Calculated properties

HSE gives NaSnCl₃ in R3c, #161 a calculated minimum direct band gap of 4.56 eV and a density ρ of 2.61 g/cc.